DFT results

NbN (P63mc) / PET-MAD-S 1.6 (machine-learned potential) / energy relative to the WC-type phase 443.9 meV per atom